crystal & space group & system & functional & remark & formation enthalpy [eV atom⁻¹] & experimental value \\
\hline
ZnInPO & #26 & - & MACE-MPA-0 (machine-learned potential) & - & -0.80 & - \\
Zn₂Si & #225 & - & OFR2 & - & 0.12 & - \\
Ti2Rh & I4/mmm & - & LDA & doubtful: it includes the strain energy of another functional's geometry & -0.63 & - \\
Al₂Ga₂Se₃STe₂ & #6 & 2/2 SL & PBEsol & - & -0.61 & - \\
PdPtNi₂Ge₂ & #11 & 2/2 SL & LAK & doubtful: it includes the strain energy of another functional's geometry & -0.34 & - \\
Ag₂In₂SeSTe₂ & #160 & 2/2 SL & PBEsol & - & -0.21 & - \\
MgCdZnHgSe4 & Pm & 2 + 2 superlattice & OFR2 & doubtful: it includes the strain energy of another functional's geometry & -0.72 & - \\
ZrPt2Ga & P63/mmc & - & r²SCAN & - & -1.10 & - \\
InBiSe2 & R-3m & - & PET-OMAD-S+D3(BJ) (machine-learned potential) & - & -0.37 & - \\
Zr6SnPb & P-3m1 & 2 + 2 superlattice & r2SCAN-L & doubtful: it includes the strain energy of another functional's geometry & -0.25 & - \\
Sc₄Mn₄Si₃Ge & #6 & - & HSE06 & doubtful: it includes the strain energy of another functional's geometry & -0.61 & - \\
dialuminum tritelluride (Al₂Te₃) & #109 & - & WC & - & -0.37 & Al2Te3 (phase not stated): formation enthalpy -78 kcal/mol (298 K, combustion microbomb calorimetry) \\